Calculated properties

[r²SCAN] F6 Mg1 Na1 Rh1 [P-31c]: bulk modulus K = 48 GPa
[r²SCAN+rVV10 shifted to the HSE06 gap] C16H18O2 [Fdd2]: long-wavelength index of refraction = 1.75, ion-clamped dielectric constant = 3.06, real part of the complex refractive index at 589 nm = 1.80, static electronic birefringence = 0.236, birefringence Δn at 589 nm = 0.275, Abbe number (ν_d) = 20
[r²SCAN] La2 Pd5 Sn2 [P4/mmm]: reflectivity (450 nm) = 46 %, reflectivity (550 nm) = 48 %, reflectivity (633 nm) = 55 %, reflectivity (650 nm) = 55 %
[r²SCAN] Ag2 La1 Sr2 [P4/mbm]: La 5d PDOS per atom integrated over occupied states = 2.6, occupied La 5d band centre relative to E_F = -1.06 eV, La 4f PDOS per atom integrated over occupied states = 0.1, occupied La 4f band centre relative to E_F = -1.48 eV, Ag 4d PDOS per atom integrated over occupied states = 9.9, occupied Ag 4d band centre relative to E_F = -5.03 eV
[r²SCAN shifted to the HSE06 gap] B1 Li3 O7 Si1 Sn1 [P21/m]: photon energy at which the direct absorption coefficient reaches 1 μm⁻¹ = 6.14 eV, calculated blueshift of the absorption onset from the bandgap = 0.53 eV, photon energy at which the direct absorption coefficient reaches 10 μm⁻¹ = 7.06 eV, coefficient of direct absorption for 589 nm light = 0.00 per μm, ideal solar conversion efficiency of a 0.5 micron thick PV cell without phonon-assisted absorption = 0.0 %
[r²SCAN] O6 Ra2 Re1 Sr1 [R-3]: average QTAIM atomic volume of Ra = 26.8 Å³, average QTAIM atomic volume of Sr = 15.2 Å³, average QTAIM atomic volume of Re = 9.2 Å³, average QTAIM atomic volume of O = 14.1 Å³
[r²SCAN] Au8 Sn3 Sr3 [Pnnm]: G-modulus = 22.9 GPa, Young's modulus = 62.2 GPa, transverse contraction ratio = 0.36, density = 11.2 g/cm^3, hydrostatic bulk modulus = 71.9 GPa, elastic anisotropy index Aᵁ = 0.16
[r²SCAN] TaCuSi [Pnma]: abs. cross section per particle volume (small sphere in water, 400–700 nm) = 13 μm²/μm³, abs. cross section per particle volume (small sphere in water, 700–1350 nm) = 5.2 μm²/μm³